DFT results

B3LYP-D4/C-PCM gives the fourth intermediate in the aqueous cleavage of the Ge-O bond of Ge(OH)F2-OGe(OH)3 (a cluster model of GeO2) by HF (3 further explicit waters, etchant at 1 mol/L, associative path; at this point: adduct) a Ge–O distance to the leaving group of 2.141 Å. B3LYP-D4/C-PCM predicts that the first intermediate in the aqueous cleavage of the Ge-O bond of GeCl(OH)2-OGeH3 (a cluster model of GeO2) by HCl (3 further explicit waters, etchant at 1 mol/L, its parts already together, associative path; at this point: adduct) has a Ge–O distance to the leaving group of 1.796 Å. B3LYP-D4/C-PCM predicts that the first intermediate in the aqueous cleavage of the Ge-O bond of Ge(OH)3-OGeH3 (a cluster model of GeO2) by water (3 further explicit waters, in pure water, associative path; at this point: adduct) has a Ge–O distance to the leaving group of 1.780 Å. B3LYP-D4/C-PCM predicts that the first transition state for cleavage of the Ge–O bond in the GeO2 cluster model GeCl(OH)2-OGeH3 by OH⁻ in aqueous solution (3 further explicit waters, etchant at 1 mol/L, associative path; at this point: Ge-O forms and 2 H transfers) has a Ge–O distance to the leaving group of 1.789 Å, a magnitude of the imaginary frequency ν‡ of 874 cm⁻¹, a length of the forming Ge–O bond of 2.083 Å and a ∠(forming bond, bond to LG) of 86 °. B3LYP-D4/C-PCM predicts that the first transition state in the aqueous cleavage of the Ge-O bond of Ge(OH)3-OGe(OH)3 (a cluster model of GeO2) by acetic acid (3 further explicit waters, etchant at 1 mol/L, associative path; at this point: Ge-O forms) has a Ge–O distance to the leaving group of 1.771 Å, a magnitude of the imaginary frequency ν‡ of 43 cm⁻¹, a length of the forming Ge–O bond of 2.810 Å and a ∠(forming bond, bond to LG) of 81 °. B3LYP-D4/C-PCM predicts that the fifth transition state in the aqueous cleavage of the Ge-O bond of Ge(OH)2F-OSiH3 (a cluster model of SiGe's oxide) by HF with H3O⁺ (3 further explicit waters, etchant at 1 mol/L, its parts already together, associative path; at this point: H transfer) has a Ge–O distance to the leaving group of 1.948 Å and a magnitude of the imaginary frequency ν‡ of 330 cm⁻¹. B3LYP-D4/C-PCM gives the first transition state in the aqueous cleavage of the Ge-O bond of Ge(OH)3-OH by HF2⁻ (3 further explicit waters, etchant at 1 mol/L, associative path; at this point: Ge-F forms) a Ge–O distance to the leaving group of 1.780 Å, a magnitude of the imaginary frequency ν‡ of 93 cm⁻¹, a length of the forming Ge–F bond of 2.398 Å and a ∠(forming bond, bond to LG) of 80 °. B3LYP-D4/C-PCM gives the first intermediate in the aqueous cleavage of the Ge-O bond of Ge(OH)3-OGe(OH)3 (a cluster model of GeO2) by NH3 (3 further explicit waters, etchant at 1 mol/L, associative path; at this point: adduct) a Ge–O distance to the leaving group of 1.879 Å, a d(Ge–N) of the new bond of 2.082 Å and an entering group–reaction centre–leaving group bond angle of 176 °. B3LYP-D4/C-PCM predicts that the TS1 structure for attack of HF on Ge(OH)3-OGe(OH)3 (a molecular model of GeO2) leading to Ge–O cleavage in water (3 further explicit waters, etchant at 1 mol/L, associative path; at this point: Ge-F forms) has a Ge–O distance to the leaving group of 1.778 Å, a magnitude of the imaginary frequency ν‡ of 126 cm⁻¹, a length of the forming Ge–F bond of 2.411 Å and a ∠(forming bond, bond to LG) of 82 °. B3LYP-D4/C-PCM gives the second intermediate in the aqueous cleavage of the Ge-O bond of Ge(OH)3-OH by F⁻ (3 further explicit waters, etchant at 1 mol/L, associative path; at this point: adduct) a Ge–O distance to the leaving group of 2.018 Å, a d(Ge–F) of the new bond of 1.856 Å and an entering group–reaction centre–leaving group bond angle of 173 °. B3LYP-D4/C-PCM gives the first intermediate in the aqueous cleavage of the Ge-O bond of Ge(OH)2F-OGe(OH)3 (a cluster model of GeO2) by HF with H3O⁺ (3 further explicit waters, etchant at 1 mol/L, its parts already together, associative path; at this point: adduct) a Ge–O distance to the leaving group of 1.796 Å. B3LYP-D4/C-PCM gives the second intermediate in the aqueous cleavage of the Ge-O bond of Ge(OH)2F-OGe(OH)3 (a cluster model of GeO2) by H2O2 (keeping its O-O bond) (3 further explicit waters, etchant at 1 mol/L, associative path; at this point: adduct) a Ge–O distance to the leaving group of 1.958 Å.